First-principles data

As4CaPd6 (No. 187) by TM -> density of states N(E) averaged over approximately EF ± 0.4 eV 0.534 states/eV per atom